First-principles data

[r2SCAN] amorphous InGaZnO₄, O atom (bonded to 2 Ga and 1 Zn; 2.85 Å from the defect) at interstitial H (charge +1; as a hydroxyl; nearest metals In at 2.4 Å, Zn at 2.5 Å, Zn at 2.6 Å, In at 2.6 Å and Ga at 2.7 Å) (remark: such values missed their lab check; a learned potential made the glass): quadrupole coupling C_Q of ¹⁷O = 5.28 MHz, field-gradient asymmetry η = 0.80